First-principles data

formula & method & remark & activation barrier from reactants adsorbed at infinite separation [eV] \\
\hline
reaction Mo(OH)Cl₃* + H* → MoCl₃* + H₂O* on the Mo(110) surface & r2SCAN+rVV10//rev-vdW-DF2 & the same calculation in rev-vdW-DF2 missed its lab check; only an estimate, as no saddle converged; further bonds break past the saddle; the top lies below the separated reactants or products & 1.82 \\
reaction Ru(C2H5)Cp(CO)2* + O* → Ru(C2H5)(CO)2* + cyclo[CH(O)CHCHCHCH]* on Ru(0001) & rev-vdW-DF2 & this method missed its lab check; only an estimate, as no saddle converged & 1.82 \\
reaction Ir(CH2CHCHCH2)(Cp)* + H* → Ir(CH2CHCHCH2)* + CpH* on Ir(111) & optB88-vdW//rev-vdW-DF2 & the same calculation in rev-vdW-DF2 missed its lab check; the path may rise further; only an estimate, as no saddle converged & 1.18 \\
reaction CCHCH₂CCCH₂CHC* + O* → CCHCH₂CCCHCHC* + OH* on the Rh(211) surface & r2SCAN+rVV10//rev-vdW-DF2 & the same calculation in rev-vdW-DF2 missed its lab check; the slab's lower magnetic state isn't used & 0.96 \\
the reaction TiCl4* + Al* → TiCl3* + AlCl* on Al-terminated γ-TiAl(110) & r2SCAN+rVV10//rev-vdW-DF2 & the same calculation in rev-vdW-DF2 missed its lab check; the saddle is only one stage's, and another may be higher; DFT didn't follow the whole path; the slab's lower magnetic state isn't used & 0.22 \\
reaction TiBr4* + H* → TiBr3* + HBr* on Si/Ti-terminated C54-TiSi2(131) (axes a < b < c) & rev-vdW-DF2 & this method missed its lab check; probably too high; only an estimate, as no saddle converged & 1.33 \\
reaction MoI4* + SiH3* → MoI3* + SiH3I* on Si-terminated hexagonal MoSi2(10-11) & r2SCAN+rVV10//rev-vdW-DF2 & the same calculation in rev-vdW-DF2 missed its lab check; the surface itself rearranges; close to its periodic image, so may depend on the cell's size; only an estimate, as no saddle converged; further bonds break past the saddle & 1.54 \\
reaction CH₂CO* + O* → CHCO* + OH* on the W(110) surface & optB88-vdW//rev-vdW-DF2 & the same calculation in rev-vdW-DF2 missed its lab check & 1.70 \\